Task: estimate the RPBE//rev-vdW-DF2 result for the reaction CH3C(CH3)CHC(CH3)CH3* → Hdmpd* + H* on Ru(0001) (Hdmpd: 2,4-dimethyl-1,3-pentadiene).
Answer: activation barrier from the adsorbed reactant 0.50 eV

Task: estimate the optB88-vdW//rev-vdW-DF2 result for the dissociation of adsorbed IrF6 into adsorbed IrF5 and F on CH3-precovered Ir(111) (5.8 CH3 per nm²) (periodic surface cell of 1.03 square nanometres) (remark: the same calculation in rev-vdW-DF2 missed its lab check on clean surfaces' barriers; the saddle has no imaginary mode on a rigid slab).
Answer: activation barrier from the adsorbed reactant 0.38 eV, energy of the transition state relative to the gas-phase reactant -2.45 eV and energy of the transition state less that on the clean surface, both relative to the gas -0.11 eV

Task: estimate the optB88-vdW//rev-vdW-DF2 result for the surface reaction SiH3Br_ads → SiH3_ads + Br_ads on single-crystal W(110) (remark: the same calculation in rev-vdW-DF2 missed its lab check; it probably has a faster way to split; the saddle is mainly another motion than the bond's breaking; further bonds break past the saddle).
Answer: activation barrier from the adsorbed reactant 0.01 eV and energy of the transition state relative to the gas-phase reactant -2.54 eV

Task: estimate the optB88-vdW//rev-vdW-DF2 result for the surface reaction Mo(CH2CHCHCH2)_ads → Mo(CH2CHCHCH)_ads + H_ads on single-crystal Mo(110) (remark: the same calculation in rev-vdW-DF2 missed its lab check).
Answer: activation barrier from the adsorbed reactant 0.70 eV

Task: estimate the r2SCAN+rVV10//rev-vdW-DF2 result for CH3OH(ads) → CH3O(ads) + H(ads) on Al-terminated Al3Ta(110) (remark: the same calculation in rev-vdW-DF2 missed its lab check).
Answer: activation barrier from the adsorbed reactant 0.55 eV and energy of the transition state relative to the gas-phase reactant -0.28 eV

Task: estimate the RPBE//rev-vdW-DF2 result for the dissociation of Ta(NH3)Br2* into Ta(NH3)Br* and Br* on N-terminated ε-TaN(10-11).
Answer: activation barrier from the adsorbed reactant 0.03 eV

Task: estimate the RPBE//rev-vdW-DF2 result for the reaction RhCp(CO)2* → Rh(CO)2* + (Cp)* on Rh(111) precovered with 12.7 H per nm² (periodic surface cell of 1.57 square nanometres) (remark: DFT didn't follow the whole path).
Answer: activation barrier from the adsorbed reactant 0.92 eV and energy of the transition state relative to the gas-phase reactant 0.20 eV

Q: What does r2SCAN+rVV10//rev-vdW-DF2 give for bond cleavage in MoO(NH3)Cl* yielding MoO(NH3)* and Cl* on the Mo/N-terminated (001) facet of β-phase Mo2N (remark: the same calculation in rev-vdW-DF2 missed its lab check)?
A: The activation barrier from the adsorbed reactant is 0.75 eV.

Task: estimate the r2SCAN+rVV10//rev-vdW-DF2 result for the reaction Ti(CH3CH(CH3)O)4* → Ti(CH3CH(CH3)O)3* + CH3CH(CH3)O* on Si-terminated C54-TiSi2(111) (remark: the same calculation in rev-vdW-DF2 missed its lab check).
Answer: activation barrier from the adsorbed reactant 1.38 eV and energy of the transition state relative to the gas-phase reactant -0.62 eV

Q: What does RPBE//rev-vdW-DF2 give for cyclo[CH(SiCl2)CHCHCHCH]* to cyclo[CH(SiCl)CHCHCHCH]* + Cl* over Ru/Si-terminated CsCl-type RuSi(110)?
A: The activation barrier from the adsorbed reactant is 0.69 eV.

Q: What does r2SCAN+rVV10//rev-vdW-DF2 give for Al–F scission in adsorbed Al(CH3CH(CH2)CH3)3F yielding surface-bound Al(CH3CH(CH2)CH3)3 and F fragments on Al-terminated γ-TiAl(110) (remark: the same calculation in rev-vdW-DF2 missed its lab check; only an estimate, as no saddle converged; the slab's lower magnetic state isn't used)?
A: The activation barrier from the adsorbed reactant is 1.21 eV.

Task: estimate the r2SCAN+rVV10//rev-vdW-DF2 result for Al(N(CH3)2)3Cl* → Al(N(CH3)2)2Cl* + N(CH3)2* on the Al/Ni-terminated NiAl(110) surface (remark: the same calculation in rev-vdW-DF2 missed its lab check).
Answer: activation barrier from the adsorbed reactant 0.16 eV

Q: What does r2SCAN+rVV10//rev-vdW-DF2 give for the bond-breaking step that turns adsorbed SiCl3CH3 into adsorbed SiCl2CH3 plus chlorine adatom on Co/Si-terminated CoSi(100) (remark: the same calculation in rev-vdW-DF2 missed its lab check; an adsorbed state has a lower form, perhaps behind a barrier; DFT didn't follow the whole path; the slab's lower magnetic state isn't used)?
A: The activation barrier from the adsorbed reactant is 0.35 eV.

Q: What does optB88-vdW//rev-vdW-DF2 give for H loss from cyclo[C(CH)CCHCHCH]* to the surface, giving cyclo[C(C)CCHCHCH]* + H*, on Al/Sc-terminated Al3Sc(111) (remark: the same calculation in rev-vdW-DF2 missed its lab check)?
A: The activation barrier from the adsorbed reactant is 1.34 eV.

Task: estimate the r2SCAN+rVV10//rev-vdW-DF2 result for CH3CH2CH2(ads) → CH3CH2CH(ads) + H(ads) on Al-terminated RuAl(100) (remark: the same calculation in rev-vdW-DF2 missed its lab check).
Answer: activation barrier from the adsorbed reactant 1.89 eV

Task: estimate the optB88-vdW//rev-vdW-DF2 result for SiFI(ads) → SiF(ads) + I(ads) on Si-terminated tetragonal MoSi2(112) (remark: the same calculation in rev-vdW-DF2 missed its lab check).
Answer: activation barrier from the adsorbed reactant 0.08 eV

Task: estimate the optB88-vdW//rev-vdW-DF2 result for the breakup of surface-bound COH into adsorbed OH and a C adatom on the Si-terminated (011) face of IrSi (unit cell edges b < a < c) (remark: the same calculation in rev-vdW-DF2 missed its lab check).
Answer: activation barrier from the adsorbed reactant 0.94 eV

Task: estimate the r2SCAN+rVV10//rev-vdW-DF2 result for the reaction CO* → C* + O* on Ni/Si-terminated NiSi(010) (axes b < a < c) (remark: the same calculation in rev-vdW-DF2 missed its lab check).
Answer: activation barrier from the adsorbed reactant 1.08 eV and energy of the transition state relative to the gas-phase reactant -0.27 eV

Q: What does optB88-vdW//rev-vdW-DF2 give for the reaction (Cp)* → cyclo[CCHCHCHCH]* + H* on Si-terminated MnP-type RhSi(011) (axes b < a < c) (remark: the same calculation in rev-vdW-DF2 missed its lab check; the barrier may be too low, as DFT didn't follow the whole path)?
A: The activation barrier from the adsorbed reactant is 1.27 eV.

Task: estimate the optB88-vdW//rev-vdW-DF2 result for SiFI2(ads) → SiFI(ads) + I(ads) on Si-terminated NbSi2(10-12) (remark: the same calculation in rev-vdW-DF2 missed its lab check; the saddle has no imaginary mode on a rigid slab; the barrier may be too low, as DFT didn't follow the whole path).
Answer: activation barrier from the adsorbed reactant 0.20 eV

Q: What does rev-vdW-DF2 give for the dissociation of adsorbed AlH2(Me-amd) into adsorbed AlH2 and adsorbed Me-amd on Al/Co-terminated CoAl(110) (Me-amd: N,N'-dimethylacetamidinate) (remark: this method missed its lab check; the path may rise further; a much lower path may exist; only an estimate, as no saddle converged)?
A: The activation barrier from the adsorbed reactant is 1.27 eV and the energy of the transition state relative to the gas-phase reactant is -2.44 eV.